β-iron monoboride, (010) face, thickness t = 5.9 Å by DFT-r2SCAN (remark: doubtful: it includes the strain energy of another functional's geometry) -> E_surf 3.0 J m-2
anti-NiAs-type niobium mononitride, (10-10) face, thickness t = 10.3 Å by DFT-PBEsol (remark: doubtful: it includes the strain energy of another functional's geometry) -> E_surf 2.6 J m-2
rhombohedral GaAlNP (space group R3m), (11-20) face, thickness t = 3.5 Å by MACE-MPA-0 (machine-learned potential) -> E_surf 0.6 J m-2
orthorhombic ordered InP0.6Sb0.4 (space group Imm2), (100) face, thickness t = 6.5 Å by PET-OMAD-S (machine-learned potential) -> E_surf 0.6 J m-2
rhombohedral ordered Ga0.5Al0.5N (space group R3m), (11-20) face, thickness t = 6.3 Å by DFT (LDA) (remark: doubtful: it includes the strain energy of another functional's geometry) -> E_surf 2.3 J m-2
orthorhombic strontium magnesium fluoride (SrMgF4) (space group Cmc2_1), (010) face, thickness t = 14.7 Å by DFT (LDA) (remark: doubtful: it includes the strain energy of another functional's geometry) -> E_surf 0.6 J m-2
rhombohedral ordered Hf0.5Ti0.5H2 (space group R-3m), (11-20) face, thickness t = 8.2 Å by DFT-PBE -> E_surf 1.6 J m-2
orthorhombic ordered In0.5Ga0.5Sb (space group Pmn2_1), (100) face, thickness t = 8.9 Å by DFT-PBEsol -> E_surf 0.4 J m-2
cubic intermetallic CeCuBi (space group F-43m), (110) face, thickness t = 4.8 Å by DFT-PBE -> E_surf 0.8 J m-2
wurtzite aluminum nitride, (11-20) face, thickness t = 4.7 Å by DFT-PBE -> E_surf 2.3 J m-2
tetragonal intermetallic MoCo (space group P4/mmm), (101) face, thickness t = 4.3 Å by AM05 (remark: doubtful: it includes the strain energy of another functional's geometry) -> E_surf 3.0 J m-2
orthorhombic gallium aluminum arsenide (GaAl2As3) (space group Imm2), (100) face, thickness t = 4.0 Å by DFT-PBE (remark: doubtful: it includes the strain energy of another functional's geometry) -> E_surf 0.5 J m-2
trigonal Al3NPAs (space group P3m1), (11-20) face, thickness t = 7.3 Å by rSCAN (remark: doubtful: it includes the strain energy of another functional's geometry) -> E_surf 0.4 J m-2
monoclinic ordered In0.4Ga0.2Al0.4As (space group Cm), (010) face, thickness t = 8.3 Å by MACE-MPA-0 (machine-learned potential) -> E_surf 0.5 J m-2
orthorhombic intermetallic PtZnGa8 (space group C222), (010) face, thickness t = 5.8 Å by DFT-PBE -> E_surf 0.6 J m-2
chalcopyrite silver indium diselenide (space group I-42d), (110) face, thickness t = 8.6 Å by PET-OMat-S (machine-learned potential) -> E_surf 0.3 J m-2
rhombohedral Si2CGe (space group R3m), (11-20) face, thickness t = 8.5 Å by PET-MAD-S 1.6 (machine-learned potential) -> E_surf 0.6 J m-2
orthorhombic ordered Ga0.4Al0.6P0.4As0.6 (space group Imm2), (100) face, thickness t = 4.0 Å by DFT-PBEsol (remark: doubtful: it includes the strain energy of another functional's geometry) -> E_surf 0.7 J m-2
bcc gold, (001) face, thickness t = 8.3 Å by DFT-PBE -> E_surf 1.0 J m-2; vs lab value: Au (Fm-3m): mean surface energy = 1.4 J/m² (solid-vapor)
trigonal SrAs2O6 (space group P-31m), (11-20) face, thickness t = 7.4 Å by DFT-PBE (remark: doubtful: it includes the strain energy of another functional's geometry) -> E_surf 0.8 J m-2
monoclinic magnesium metasilicate (MgSiO3) (space group C2/m), (100) face, thickness t = 18.8 Å by revPBE (remark: doubtful: it includes the strain energy of another functional's geometry) -> E_surf 0.0 J m-2
orthorhombic ordered Hf0.5Zr0.5Si0.5Ge0.5 (space group Pmn2_1), (100) face, thickness t = 3.8 Å by DFT-PBEsol -> E_surf 1.9 J m-2
C11b FeAl2, (101) face, thickness t = 14.0 Å by DFT-PBEsol (remark: doubtful) -> E_surf 2.6 J m-2
monoclinic yttrium niobate (YNbO4) (space group P2/c), (001) face, thickness t = 5.3 Å by DFT-r2SCAN -> E_surf 1.0 J m-2